| Crystal | Symmetry | Case | Method | a-axis lattice constant [Å] | b-axis lattice constant [Å] | Unit-cell parameter c [Å] | Mass per unit volume [g/cm3] | Average nearest-neighbor distance ⟨dNN⟩ [Å] | Distance from oxygen to the closest atom in its first coordination shell [Å] |
|---|---|---|---|---|---|---|---|---|---|
| triclinic ordered ZnSi0.75Ge0.25O3 | P-1, no. 2 | at 7.5 GPa | HSE06 | 4.815 | 4.916 | 6.999 | 6.117 | 1.820 | 1.748 |